Crystal; Case; Functional; Remark; Smallest interatomic distance between non-bonded adsorbate Cl and surface F atoms [angstrom]
SiMe3Cl adsorbed on TiN(111), with a full layer of F in the places of the next N; coverage 1.08 per nm², intact; r2SCAN+rVV10; "an idealized termination; at best metastable, as a reacted form is lower in r2SCAN+rVV10"; 3.21